Computed values

Task: estimate the DFT-PBEsol result for the band of the O-H stretch of OH bonded to Si (one mode per cell) at the reacting site after the step O-HfBr3* + NH3 → O-HfBr2(NH2)* + HBr (earlier: HfBr4 binds at O-H and loses Br as HBr) on (101)-oriented alpha-cristobalite SiO2 with 4.9 Q3 Si-OH surface sites per nm² (1.6 nm² per periodic cell) (remark: such values missed their lab check in r2SCAN+rVV10; another conformer than in r2SCAN+rVV10; the product may have lower forms).
Answer: wave number (harmonic) 3639 cm-1